At the r²SCAN+rVV10 level, a parallel-aligned InSe homobilayer halfway along the AbbA BccB to AbbA CaaC switching pathway (at 2 GPa vertical pressure, sites listed from the bottom up, capitals for anions) (remark: not checked against measurements) shows an energy (enthalpy) relative to AbbA BccB stacking of 41.56 meV per unit cell and a vertical distance between the nearest atomic planes of adjacent layers of 2.948 Å.